an isolated pair of neutral Mn and Sr atoms, lowest electronic state found, classical scattering by the repulsive part of the potential, by centre-of-mass energy | scalar-relativistic LDA (remark: not checked against measurements) | transport cross section at 100 eV 3.74 Å² | transport cross section at 300 eV 2.37 Å² | transport cross section at 1000 eV 1.31 Å² | transport cross section at 3000 eV 0.661 Å²
gaseous IrS3⁻, triplet, anion of: iridium trisulfide | ωB97X-D3(BJ) | zero-point energy 0.124 eV
tetragonal YCo₂B₂ [I4/mmm, no. 139], (110)-oriented single crystal, current in the (110) plane at 90° to [11̄0], completely diffuse boundary scattering at the surfaces | r²SCAN + a Boltzmann size-effect model (remark: not checked against measurements; its bulk resistivity comes from a calculation that missed its lab check) | electrical resistivity at T = 295 K for a square cross-section interconnect line with 5 nm width 28.2 micro-ohm cm | electrical resistivity at T = 295 K for a square cross-section interconnect line with 10 nm width 19.2 micro-ohm cm | electrical resistivity at T = 295 K for a square cross-section interconnect line with 20 nm width 14.3 micro-ohm cm
amorphous Al₂O₃ surface with an OH density of 7.2 nm⁻², reaction MoCp2H2 → MoH(C5H5)2* + H* (MoCp2H2 = bis(cyclopentadienyl)dihydridomolybdenum), 1.11 nm² of surface per supercell | r²SCAN+rVV10 (remark: this method missed its lab check on barriers; one patch of a glass that a learned potential made; the slab has a lower form) | transition-state energy relative to the adsorbed state 2.05 eV | E_TS relative to the separated reactants 0.92 eV
α-quartz SiO₂ [P3₂21, no. 154], C atom occupying an O lattice site next to an Al atom occupying a Si lattice site, charge +1, C1 symmetry, atom: the defect's C, with 1 O, 1 Si and 1 Al as neighbours | r2SCAN | Einstein frequency along the stiffest axis (all other atoms fixed) 1156 cm^-1 | ν̃_E (intermediate-stiffness axis, all other atoms fixed) 731 cm^-1 | single-atom vibrational frequency in the softest direction with all other atoms frozen 506 cm^-1
gas-phase dissociation Fe(CO)3(CNMe)⁺ → Fe(CO)2(CNMe)⁺ + CO, CNMe: methyl isocyanide | ωB97M-V//ωB97X-D3(BJ) (remark: not checked against measurements; far from the other functionals; a ground state's spin is unsure) | energy of dissociation at 0 K 0.87 eV
4H-SiC, interstitial C next to a B atom occupying a Si lattice site, 4H polytype, charge -1, Cs symmetry, local vibrational mode: the highest of 3, shared by the defect's B and C | r2SCAN | fraction of the mode's kinetic energy localized on the defect's B atom 0.50 | fraction of the mode's kinetic energy localized on the defect's C atom 0.48 | angle between the c axis and the displacement of the defect B atom 67 deg
clean Mo(110), reaction Cl* + SiMe3* → SiMe3Cl (ligand's removal by a reducing agent's fragment; following SiMe3Cl → SiMe3* + Cl*; the grafted Si is bonded to three Mo of the surface), slab model with a 1.12 nm² lateral cell | r²SCAN+rVV10 (remark: not checked against measurements) | energy change of reaction, final state = separated products 2.65 eV | reaction energy to the adsorbed products, before desorption 1.87 eV | desorption energy of the gas-phase product 0.78 eV
gaseous TaCl4(PMe3), name: tetrachloro(trimethylphosphine)tantalum | ωB97M-V//ωB97X-D3(BJ) (remark: not checked against measurements) | ionization energy (adiabatic) 6.59 eV
WC [P-6m2], free-standing 0.61 nm diameter [0001] nanowire, 8 atoms per repeat, as W4C4 | r2SCAN (remark: partly reconstructed from the ideal cut; magnetic here, unlike the bulk, perhaps spuriously; functionals differ widely on its moments) | density of states at the Fermi level 0.233 states/(eV atom)
one Hf atom on free-standing monolayer h-BN with a single B vacancy whose 3 rim atoms are replaced by O, at the transition state for passing through | r²SCAN+rVV10 | distance of closest approach between Hf and N atoms 2.52 Å | energy cost of deforming the sheet 7.54 eV
InGaZnO₄ (amorphous, low density, 4.75 g/cm³), In atom (with a share of the trapped electrons; neighbours O at 2.11, 2.16, 2.37 and 2.44 Å; nearest metal Zn at 2.63 Å; 4.04 Å from the defect) at an O vacancy holding one H (charge -1; as H on metal; the missing O was bonded to 1 In and 3 Zn; nearest metals Zn at 1.7 Å, In at 2.0 Å, Zn at 2.3 Å, Zn at 3.1 Å and Zn at 3.2 Å) | HSE06 on r²SCAN geometries (remark: such values missed their lab check, which had only other elements; a learned potential made the glass; it may ionize in a larger cell; metals trap two of the electrons, and in HSE06 such forms are almost never as stable as charge +1) | nuclear quadrupole interaction constant C_Q(¹¹⁵In) -365 MHz | EFG asymmetry parameter η 0.48
In₂O₃ (amorphous), In atom (with a share of the trapped electrons; neighbours O at 2.09, 2.14, 2.14 and 2.47 Å; nearest metal In at 3.04 Å; 4.18 Å from the defect) at interstitial H (charge -1; as a hydroxyl; nearest metals In at 2.3 Å, In at 2.6 Å, In at 2.7 Å, In at 2.8 Å and In at 3.0 Å) | LAK on r²SCAN geometries (remark: such values missed their lab check, which had only other elements; a learned potential made the glass; it may ionize in a larger cell; metals trap two of the electrons, and in HSE06 such forms are almost never as stable as charge +1; includes a lasting rearrangement of the glass; the sign means little, as η is near 1) | nuclear quadrupole interaction constant C_Q(¹¹⁵In) -224 MHz | EFG asymmetry parameter η 0.89
H atom transfer from adsorbed CH₃NH to the Si-terminated NiSi₂(111) surface, leaving CH₂NH* | r²SCAN+rVV10//rev-vdW-DF2 (remark: the same calculation in rev-vdW-DF2 missed its lab check) | activation energy (E_a) relative to the adsorbed reactant state 1.09 eV
thin-film stack with amorphous HfO₂ over amorphous Al₂O₃, interface (2) | HSE06 (remark: one small model of the interface; this method missed its lab check) | valence band offset, VBM of amorphous HfO₂ minus VBM of amorphous Al₂O₃ -0.24 eV | E_CBM(a-Al₂O₃) − E_CBM(a-HfO₂) 0.13 eV
amorphous indium zinc oxide with an atomic In:Zn ratio of 1:3, O atom (bonded to 1 In and 4 Zn; 2.58 Å from the defect) at an O vacancy holding one H (charge -1; as H on metal; the missing O was bonded to 2 In and 2 Zn; nearest metals Zn at 1.8 Å, In at 2.0 Å, In at 2.3 Å, Zn at 2.4 Å and Zn at 3.3 Å) | HSE06 on r²SCAN geometries (remark: such values missed their lab check; a learned potential made the glass; it may ionize in a larger cell; metals trap two of the electrons, and in HSE06 such forms are almost never as stable as charge +1) | ¹⁷O quadrupolar coupling constant C_Q -1.90 MHz
WO₂Cl₂(ads) → WO₂Cl(ads) + Cl(ads) on Si-terminated tetragonal WSi₂(112) | harmonic transition-state theory on optB88-vdW//rev-vdW-DF2 (remark: the same calculation in rev-vdW-DF2 missed its lab check on barriers; it probably has a faster way to split) | 200 °C forward rate constant, log10(k/s⁻¹) 5.0 | 300 °C forward rate constant, log10(k/s⁻¹) 6.4 | 400 °C forward rate constant, log10(k/s⁻¹) 7.4 | log10 of the reverse reaction rate per site in s⁻¹ at unit coverages and 300 °C -0.8 | log10 of the reaction probability per incident gas molecule at 300 °C 0.0
gas-phase reaction InH2(OMe) → InH + MeOH | ωB97M-V//PBE0-D3(BJ) in PySCF (remark: not checked against measurements) | enthalpy change of the reaction at 298 K 38.0 kJ/mol
elementary step W(CO)₆* + O* → W(CO)₅* + CO₂* on W(110) | harmonic transition-state theory on RPBE//rev-vdW-DF2 (remark: a lower minimum lies just before the saddle; DFT didn't follow the whole path) | log10 of the forward rate constant in s⁻¹ at 200 °C, per site at unit coverages 5.3 | log10 of the forward rate constant in s⁻¹ at 300 °C, per site at unit coverages 6.4 | log10 of the forward rate constant in s⁻¹ at 400 °C, per site at unit coverages 7.2
Al(Me-amd)Cl₂/IrAl(110) (Al/Ir termination), Me-amd: N,N'-dimethylacetamidinate | rev-vdW-DF2 (remark: this method missed its lab check) | adsorption energy E_ads (negative = bound) -2.12 eV | formation energy (reference states: Al(s), CH₄(g), NH₃(g), HCl(g), H₂(g)) -1.17 eV
gaseous CF2Br, name: bromodifluoromethyl radical | ωB97M-V//ωB97X-D3(BJ) | C 2p AO contribution to the ionized MO (vertical ionization) 39 % | Br 4p AO contribution to the ionized MO (vertical ionization) 24 % | F 2p AO contribution to the ionized MO (vertical ionization) 19 % | C 2s AO contribution to the ionized MO (vertical ionization) 13 % | fraction of the vertically ionized orbital outside the occupied free-atom shells 5 % | rms radius of the hole orbital for vertical ionization 1.5 Å
paired Al_Hf and V_O at the 180° DW on (100) in o-Hf₀.₅Zr₀.₅O₂ (Pca2_1), tetragonal pattern flipped across the wall, polar layers lined up, alternating cation planes stacked along c, complex in the +1 charge state occupying (0, 0, 0) and (0.25, -0.25, -0.25) of the nonpolar parent structure, 3-coordinated oxygen site, one complex every 51 Å² of wall | r²SCAN+rVV10 (remark: not checked against measurements; the defect partly reverses its neighbours; the defect changes its form as the wall passes; uncorrected for its images' field, which can attract the wall) | abs(E_domain 1 − E_domain 2) of the defect 0.543 eV
sulfur at the (112̄1)[11̄00] symmetric tilt grain boundary in hcp ruthenium, areal solute density 1/0.84 nm⁻² | r2SCAN (remark: only its sign was checked against measurements; the host has moments that may be an artifact) | solute-induced change in the work of separation per solute atom in the Rice-Wang model, lowest-energy site on either fracture surface (negative = embrittling) -3.58 eV | solute-induced change in work of separation, with the solute at its most stable site on either fracture surface -0.68 J/m^2
gaseous CH3CH2CH2CH | ωB97M-V//ωB97X-D3(BJ) (remark: not checked against measurements; a ground state's spin is unsure) | IP_ad (cation rearranges during geometry optimization) 6.10 eV
atomic H adsorbed on Al-terminated RuAl(100) precovered with 1.9 tmm per nm², 1.07 nm² cell, tmm: trimethylenemethane | RPBE//rev-vdW-DF2 (remark: the same calculation in rev-vdW-DF2 missed its lab check on clean surfaces) | reaction energy of formation from gaseous H₂ -0.12 eV | adsorption energy relative to that on the clean surface (positive = destabilized) 0.04 eV
amorphous In-Ga-Zn oxide (In:Ga:Zn = 4:2:3), Zn atom (bonded to 4 O at 1.93 to 2.00 Å) (the higher in coupling of 2 such), defect-free, quenched sample 3 | r²SCAN with semicore states (remark: such values missed their lab check; a learned potential made the glass) | ⁶⁷Zn NQCC (C_Q) 13.2 MHz
amorphous HfO2 with 6.7 OH per nm², reaction O-H* + Hf(MeCp)2Me2 → O-Hf(MeCp)2Me* + CH4 (Hf(MeCp)2Me2 = dimethylbis(methylcyclopentadienyl)hafnium) at a full inhibitor layer of (dimethylamino)trimethylsilane (bound by SiMe3(NMe2) + H* → SiC3H9* + C2H7N; 2.5 per nm²), less one molecule per cell,, 1.19 nm² cell | HSE06-D3(BJ)//r²SCAN+rVV10 (remark: not checked against measurements; one patch of a glass that a learned potential made) | E_TS relative to the separated reactants 0.23 eV | transition-state energy relative to the adsorbed state 1.52 eV | ΔE_TS, inhibited minus uninhibited surface, each at its best site 0.85 eV
isolated neutral Mg–Mn atom pair, lowest potential curve found, separated-atom asymptote set to zero | scalar-relativistic MP2 (remark: not checked against measurements) | energy relative to the separated atoms at R = 1.1 Å 39.92 eV | energy relative to the separated atoms at R = 2.6 Å 0.544 eV | energy relative to the separated atoms at R = 2.8 Å 0.253 eV | energy relative to the separated atoms at R = 3 Å 0.097 eV
BP [F-43m], slip by 1/6[11-2] on (111), in the glide set, beside an intrinsic fault, as in twinning | r2SCAN (remark: not checked against measurements) | γ_us (normal relaxation only, referenced to perfect crystal) 2930 mJ/m² | position of the unstable stacking fault as a fraction of the slip vector (normal relaxation only) 0.5 | peak restoring shear stress from the GSFE curve, normal-only relaxation 52.66 GPa | total fault energy after complete slip with respect to the perfect lattice (normal relaxation only) 44.9 mJ/m²
Cu₂O(100) with bridging OH at an areal density of 5.6/nm², standing in for copper's native oxide, reaction HfCl4 → HfCl3* + Cl* at a full inhibitor layer of aniline (bound by aniline + OH* → C6H6N* + H2O; 4.2 per nm²), less one molecule per cell,, 1.43 nm² of surface per supercell | r²SCAN+rVV10 (remark: not checked against measurements) | ΔE, separated reactants → adsorbed products -1.75 eV
SnBr₃⁺ formation from gas-phase SnClBr₃ (e⁻ + SnClBr₃ → SnBr₃⁺ + Cl + 2e⁻) | PBE0-D3(BJ)//ωB97X-D3(BJ) (remark: not checked against measurements) | thermodynamic energy threshold E_thr at 0 K 11.66 eV
aqueous Ge(SiH₃)(OH)₂-SiH₃ + F⁻ reaction (Ge–Si cleavage, SiGe cluster model), 3 additional explicit H₂O, etchant at 1 mol L⁻¹, associative reaction path | DLPNO-CCSD(T)/CBS//B3LYP-D4 plus ωB97M-V/SMD solvation (remark: this method missed its lab check) | G_rel of the product complex (25 °C, reference: infinitely separated reactants) 21.1 kJ/mol